First-principles data

We ran r2SCAN+rVV10 on the Au_i^0 defect in orthorhombic Fr4AuCl3 (Cmmm, #65) (32-atom cell) and found that its calculated maximum bandgap in the neighbourhood of the Fermi energy is 1.494 eV and its calculated HOMO-LUMO gap is 0.723 eV. We ran DFT-LDA on a two-dimensional structure of monoclinic Pt2S3Se (P21/m, #11) (1 layer) and found that its VBM depth below vacuum is 6.38 eV. When the S_P defect (site 5 of 6) in monoclinic Ga4P3As (Pm, #6) (1 in 12) is calculated with PET-OMat-S (machine-learned potential), the ΔE_sub is 0.02 eV. We ran DFT (PBEsol) on double perovskite lanthanum zinc titanate and found that its formation energy is -3.06 eV atom⁻¹. We ran DFT (r2SCAN) on orthorhombic Yb5Cu2Cd (Fmmm, #69) and found that its density of states within about 0.4 eV of the Fermi energy is 0.548 states/eV per atom. When orthorhombic BaSr2RuO5 (Imm2, #44) is calculated with hybrid DFT (HSE06), the max. atomic spin moment ms is 0.272 Bohr magnetons. We ran MACE-MPA-0+D3(BJ) (machine-learned potential) on tetragonal Cd2GeSiP4 (I-4, #82) and found that its atomic volume is 21.7 Å³/atom. When the (010) orthorhombic Pd6NiAl2 surface (Fmmm, #69) (10.3 Å film) is calculated with SOGGA, the density of states within about 0.2 eV of the Fermi energy is 0.742 states/eV per atom. When the Cu_Ta defect in B-tantalum pentoxide (1 in 12) is calculated with DFT (PBEsol), the ΔE_sub is 12.37 eV. We ran r2SCAN+rVV10 on the Mn_i^0 defect in monoclinic VMn2Se3 (Pm, #6) (24-atom cell) and found that its max. atomic spin moment ms is 4.174 Bohr magnetons. We ran DFT (PBEsol) on Mo substituting for V in Bi4V2O11 (P-1) (1 in 4) and found that its ΔE_sub is 2.29 eV. When rhombohedral TiTa5Ge3 (R3, #146) is calculated with optB88-vdW, the density of states within about 0.4 eV of the Fermi energy is 0.543 states/eV per atom. We ran DFT (r2SCAN) on the (110) surface of CoPdNi2 (P4/mmm) (3.6 Å film) and found that its work function Φ is 4.83 eV. We ran hybrid DFT (HSE06) on W substituting for Sn in Cu2HgSnTe4 (I-42m) (1 in 4) (remark: doubtful) and found that its net spin magnetisation per cell is 0.251 Bohr magnetons and its max. atomic spin moment ms is 0.396 Bohr magnetons. When tetragonal Au2CdO4 (I41/a, #88) is calculated with hybrid DFT (HSE06), the density is 10.57 g/cc, the average nearest-neighbor distance is 2.049 Å, the lattice constant a is 5.958 Å, the unit-cell parameter c is 10.10 Å and the avg. distance from Au to its 4 NNs is 1.994 Å. When the V_Ta^0 defect (14-fold site) in tetragonal Ta8Cr (I4/mmm, #139) (27-atom cell, Ta-rich) is calculated with PET-OMAD-S (machine-learned potential), the ΔEf is 3.56 eV. We ran hybrid DFT (HSE06) on the Ru_Zr^0 defect in tetragonal Zr2RuPd (P4/mmm, #123) (32-atom cell) and found that its density of states within about 0.4 eV of the Fermi energy is 0.549 states/eV per atom. We ran r2SCAN+rVV10 on the Se_S defect in rhombohedral SrTlSCl (R3m, #160) (1 in 7) and found that its calculated maximum bandgap in the neighbourhood of the Fermi energy is 3.061 eV and its calculated HOMO-LUMO gap is 3.061 eV. When the Pt_Ag defect in tetragonal Y2RuAgC (P4/mmm, #123) (1 in 6) is calculated with GAM, the density of states within about 0.4 eV of the Fermi energy is 0.530 states/eV per atom. When MgHgZn2Te3Se (Cm) is calculated with hybrid DFT (HSE06), the calculated bandgap is 1.69 eV. We ran r2SCAN+rVV10 on the Ru_Co^0 defect (next to 9 Co and 3 Ni) in trigonal RuCo2Ni (P3m1, #156) (36-atom cell) and found that its density of states within about 0.4 eV of the Fermi energy is 1.049 states/eV per atom, its spin polarisation of the electronic states near the Fermi level is -28.82 % and its max. atomic spin moment ms is 1.992 Bohr magnetons. When monoclinic Sr3CaS2Cl4 (Pm, #6) is calculated with rVV10, the mh* (harmonic average over directions) is 1.111 m_e, the Voigt–Reuss–Hill shear modulus is 13.12 GPa, the Hill-averaged Young's modulus is 33.51 GPa, the highest zone-center phonon frequency of the computed cell is 246.4 cm^-1, the excess enthalpy over a mechanical mixture of R-3m Ca2SCl2 and R-3m Sr2SCl2 is 6.161 meV per atom and the isotropic Poisson ratio (VRH) is 0.278. We ran DFT (PBEsol) on the (001) monoclinic MnAu2Ag6 surface (C2/m, #12) (12.1 Å film) and found that its surface energy is 1.12 J m⁻². When a neutral Ag vacancy (5-fold site) in Ca2Ag3Ga4Al (P-4m2) (30-atom cell) is calculated with HSEsol, the density of states within about 0.4 eV of the Fermi energy is 0.382 states/eV per atom. When a two-dimensional structure of trigonal Sn2NiF6 (P-3, #147) (2 layers) is calculated with r2SCAN+rVV10, the magnetic moment per atom is 0.22 μB per atom. We ran GLLB-SC on SrCaSeS3 (Aem2) and found that its average electron effective mass is 0.50 m_e. When the (110) tetragonal Zr4AuAg surface (P4/mmm, #123) (4.6 Å film) is calculated with DFT (PBEsol), the density of states within about 0.2 eV of the Fermi energy is 1.375 states/eV per atom. We ran DFT (r2SCAN) on InAlAs2 (Amm2) and found that its density of states within about 0.4 eV of the Fermi energy is 0.307 states/eV per atom. When the (110) tetragonal WPt2Cu surface (P4/mmm, #123) (5.9 Å film) is calculated with SOGGA, the work function Φ is 5.00 eV. When the (010) surface of SiGeO4 (Cmmm) (6.1 Å film) is calculated with rigid-ion Morse (force field), the surface energy is 1.68 J m⁻². When orthorhombic copper metasilicate (CuSiO3) (Pmma, #51) is calculated with mBEEF (remark: not the ground state), the max. atomic spin moment ms is 0.715 Bohr magnetons. We ran DFT-LDA on orthorhombic Ir3Co (Pmmm, #47) and found that its density of states within about 0.4 eV of the Fermi energy is 1.174 states/eV per atom, its spin polarisation of the electronic states near the Fermi level is -5.04 % and its max. atomic spin moment ms is 0.970 Bohr magnetons.